PET-OMAD-S+D3(BJ) (machine-learned potential) gives W2MoS5Te (Cm) a bulk modulus of 75 GPa.
MACE-MPA-0 (machine-learned potential) predicts that Sc2InGaO6 (R3) has a bulk modulus of 166 GPa.
SevenNet-l3i5+D3(BJ) (machine-learned potential) gives Ba3SrSn4O8 (P1) a bulk modulus of 46 GPa.
PET-MAD-S 1.6+D3(BJ) (machine-learned potential) predicts that Rb4B4Se9S3 (P1) has a bulk modulus of 21 GPa.
DFT (PBEsol) predicts that MoCrAl (I4mm) has a bulk modulus of 197 GPa.
PET-OMat-S (machine-learned potential) gives LiSbSeS (Cc) a bulk modulus of 18 GPa.
PET-OMat-S (machine-learned potential) predicts that In3Ga4P5As2 (Cm) has a bulk modulus of 62 GPa.
GFN1-xTB (tight binding) gives Ga3Al4P2As5 (Cm) a bulk modulus of 64 GPa.
SevenNet-0+D3(BJ) (machine-learned potential) gives Hf2Ti2N4Br3Cl (Pm) a bulk modulus of 43 GPa.
GFN1-xTB (tight binding) gives In2GaAl3P6 (Cm) a bulk modulus of 70 GPa.
DFT (PBEsol) gives HgZn2SeTe2 (P3m1) a bulk modulus of 50 GPa.
SevenNet-0 (machine-learned potential) predicts that HfTaRu2O8 (C2/m) has a bulk modulus of 224 GPa.